Ni$_3$P (#63), (001) facet, 6.6 Å slab
functional: OFR2
work function φ: 3.9 eV

Pd$_2$Au$_3$Cu (#12), neutral V$_{\mathrm{Pd}}$ center (site 3 of 3), 36-atom simulation cell, with respect to the elemental phases
functional: SevenNet-0 (machine-learned potential)
ΔE$_f$: 0.7 eV